Computed values

AuInSe2 in R3m | PET-OMAD-S (machine-learned potential) | c44 6.96 GPa | ν_VRH 0.384 | longitudinal acoustic velocity (polycrystalline average) 3.059 km s⁻¹ | S-wave velocity of the polycrystalline material 1.330 km s⁻¹ | θ_D^el 148.6 K
TiCu6Al in Pmm2 | DFT (PBEsol) | density of electronic states g(E) within roughly 0.4 eV on either side of the Fermi level 0.461 states/eV per atom
BaSc4Si3 in P4/mmm | r2SCAN meta-GGA | cell length a 4.587 Å | unit-cell parameter c 9.123 Å
Ge3SiO8 in R-3, Sb substituting for Ge, 1 in 6 | r2SCAN meta-GGA | cell length a 6.634 Å | unit-cell parameter c 8.349 Å | change in cell volume per atom 5.316 %
Au3In in Pmmn | DFT (PBEsol) | density of electronic states g(E) within roughly 0.2 eV on either side of the Fermi level 0.297 states/eV per atom
WMoO4 in Cm, sheet, 1 layer | HSE06@PBE | VBM depth below vacuum 6.91 eV
fcc zirconium(001), 9.1 Å film | DFT (PBE) | average nearest-neighbor distance 3.090 Å | slab thickness between the outermost nuclei 6.568 Å | minimum atomic pair distance r_min 3.090 Å
carbon (C) in R-3m | DFT-LDA | lowest Γ-point phonon frequency excluding acoustic modes (imaginary reported as negative) 33.72 cm⁻¹
W3O8 in Cmmm | DFT (PBE) | cell length a 6.554 Å | cell parameter along the b axis 10.32 Å | unit-cell parameter c 3.820 Å | crystal density 8.735 g/cm³ | average nearest-neighbor distance 1.926 Å | average distance d_avg from W to the 6 nearest atoms 1.982 Å
HfZrTi2Se8 in Pm, neutral Se vacancy defect (site 4 of 8), 24-atom cell, from the pure elements | DFT (PBEsol) (remark: doubtful: it includes the strain energy of another functional's geometry) | E_f 2.52 eV
Ru2CoCuAl2(100) in Cmmm, 6.2 Å film | r2SCAN meta-GGA (remark: doubtful) | vacuum work function 4.69 eV
TiSi3C4 in R3m, neutral C vacancy defect (site 1 of 4), 32-atom cell, from the pure elements | DFT (PBE) (remark: doubtful: it includes the strain energy of another functional's geometry) | E_f 2.09 eV
chalcopyrite cadmium tin arsenide(110), 6.5 Å film | r2SCAN meta-GGA | E_vac − E_CBM 4.65 eV; vs experimental value: CdSnAs2 (I-42d): electron affinity 4.9 eV
InBAsBi in R3m | PW91 | density of electronic states g(E) within roughly 0.4 eV on either side of the Fermi level 0.072 states/eV per atom
yttrium fluoride (YF3) in Pm-3m | DFT (PBE) | effective mass of electrons 0.66 m0
scheelite-type PbWO4 in I41/a, (001) surface, 5.8 Å film | HSE06@PBE (remark: doubtful: the step to a band edge, which was taken from another method's bands, may not hold here) | VBM depth below vacuum 6.76 eV
beta-silicon carbide(110), 6.2 Å film, hydrogen-capped | DFT-LDA | E_vac − E_CBM 2.64 eV
θ-Al2O3 in C2/m, (100) surface, 5.8 Å film | DFT (PBE) | surface energy σ 0.56 J/m²; vs experimental value: Al2O3 (phase not stated): mean surface energy 0.905 J/m² (face)
GeSi3O8 in C2, neutral Cu interstitial, 24-atom cell, from the pure elements | r2SCAN meta-GGA | E_f 3.16 eV
YScAlN3 in P3m1, S incorporated on the N sublattice (next to 3 Sc and 3 Y), 1 in 12 | PW91 (remark: doubtful: it includes the strain energy of another functional's geometry) | substitution energy 1.52 eV
SnSi in F-43m, Ge incorporated on the Sn sublattice, 1 in 16 | PET-MAD-S 1.6 (machine-learned potential) | substitution energy -0.14 eV
YScInN3 in C2/m | PET-OMat-S (machine-learned potential) | lowest Γ-point phonon frequency excluding acoustic modes (imaginary reported as negative) 116.3 cm⁻¹
LaAlTe3(100) in I-4m2, 4.4 Å film | PBE+D3(BJ) (remark: doubtful: it includes the strain energy of another functional's geometry) | surface energy σ 0.44 J/m²
Hf2TiVO8 in Cmm2 | DFT (PBEsol) | maximum site-projected spin moment 0.918 μB